Simulation summary

r2SCAN+rVV10 gives Hf2O3Te (Pca21) a heat of formation of -3.09 eV/atom. derived from a search for surface states (r2SCAN) gives zinkosite (ZnSO₄) (remark: the crystal distorts in a learned potential) a semilocal Eg(surface)/Eg(bulk) of 92 %. LDA gives the (10-17) surface of Zr2W3Re (R-3m) a work function φ of 4.12 eV. r2SCAN+U predicts that Cu1 N2 O6 (Pbca) has a heat of formation of -0.46 eV/atom. When Cu1 N2 O6 (phase not stated) is measured, the formation enthalpy is -73.4 kcal/mol (298 K). the study of adsorption in HSE06 (starting from r2SCAN+rVV10's structures) gives S3 Sb4 Se3 (010) (Pmc2₁) a ΔE_ads(CO) at the HSE06 level of -0.05 eV. r2SCAN+rVV10 predicts that Hg1 P2 Si8 Zn2 (P3̄m1) has a shear modulus of 27 GPa and a tensile modulus of 72 GPa. r²SCAN predicts that ZnV3O6 (R3) has a heat of formation of -2.44 eV/atom. r²SCAN predicts that B4 Hf2 N4 Zr5 (011̄8) (R3̄m) has a surface energy per unit area of 2.22 J/m2. r²SCAN gives zincblende BeS a heat of formation of -1.23 eV/atom. Measurements on it find a formation enthalpy of -55.8 kcal/mol, or -1.21 eV/atom (298 K). r²SCAN gives Pd5Cu2Ga (P4/mmm) an incompressibility of 175 GPa. r²SCAN predicts that Ag2 Bi1 Th5 (I4/mcm) has a heat of formation of -0.14 eV/atom. r²SCAN predicts that Ba2 Nb5 O9 (P4/mmm) has a density of 6.86 g/cm³, a ΔE vs. competing phases of -11 meV/atom, an atomization energy per atom of 6.68 eV/atom and a DOS(EF) of 0.14 per eV per atom. r²SCAN gives Al4 Mn3 (Immm) (remark: the magnetic order is undecided) a maximum on-site magnetic moment of 3.38 Bohr magnetons, a magnetization of 0.00 T, an abs((N_↑ − N_↓)/(N_↑ + N_↓)) at EF of 0.00 % and an energy by which FM order is favored over the best competing order of -95 meV per magnetic atom. r2SCAN+rVV10 gives K2 Mg6 Na1 O12 Rb1 Sn2 (C2/m) a computed energy gap of 3.66 eV. r²SCAN gives Nb5S4 (I4/m) a computed energy gap of 0.00 eV. r²SCAN predicts that Na2Sn(OH)6 (R-3) has a shear modulus of 21 GPa and a tensile modulus of 52 GPa. r²SCAN predicts that Li2 O9 Ti4 (P3̄c1) has a heat of formation of -3.11 eV/atom. evGW0 predicts that Ca1 O12 Ti4 Zn3 (Im3̄) has a computed energy gap of 4.35 eV. r²SCAN predicts that the (102) surface of Mn4RuSiB2 (I4/mcm) has a work function φ of 4.31 eV. r²SCAN predicts that Si3 Y1 (I4/mmm) has a density of 4.07 g/cm³, a ΔE vs. competing phases of 161 meV/atom, an atomization energy per atom of 4.85 eV/atom and a DOS(EF) of 0.34 per eV per atom. r²SCAN predicts that Cr4 Mn1 O14 Rb3 Sb2 (P1̄) has an incompressibility of 70 GPa. r²SCAN gives V_O× in inverse spinel Mg₂TiO₄ (Imma) (O-rich conditions) a formation energy of 6.25 eV. a calculation of effective masses (r2SCAN on HSE06's structure, without spin-orbit coupling) gives C3 N6 Si2 (R3̄c) a magnitude of the exchange splitting of the conduction band edge of 0.00 eV, an energy of the next band above the CBM at the same k-point, relative to the CBM of 0.46 eV, a minimum energy spacing between the highest and second-highest valence bands near the band edge of 0.47 eV, a minimum eigenvalue of the hole effective-mass tensor of 0.76 mₑ, a mh* along the heaviest direction of 1.12 mₑ and an energy separation between the VBM and the opposite-spin valence band edge of 0.00 eV. r²SCAN predicts that Co2 Ta1 Te2 (P2₁/m) has a density of 8.79 g/cm³, a ΔE vs. competing phases of 77 meV/atom, an atomization energy per atom of 4.63 eV/atom and a DOS(EF) of 0.47 per eV per atom. r²SCAN predicts that Si9 Sn1 (010) (Imm2) has a work function φ of 4.63 eV. r2SCAN+D4 predicts that Sb8 Te1 (R3) has an incompressibility of 34 GPa. r²SCAN gives Ti4GaGe3Sb3Te (Pm) a heat of formation of -0.42 eV/atom. r2SCAN+rVV10 predicts that F1 In1 Se1 (C2/m) (remark: no self-trapped carrier was found) has a self-trapped hole (STH) binding energy of 0.00 eV. r²SCAN predicts that YPd2Cu6Au4 (Immm) has a heat of formation of -0.30 eV/atom. r2SCAN+rVV10 predicts that Al4 Ga1 Se8 (F4̄3m) has a computed energy gap of 0.00 eV. r2SCAN+rVV10 gives KLi3Si4O10 (C2/m) a shear modulus of 31 GPa and a tensile modulus of 78 GPa. r²SCAN gives Ag4 S6 Si1 Ti1 (P3) a magnetic moment of 0.00 Bohr magnetons per atom.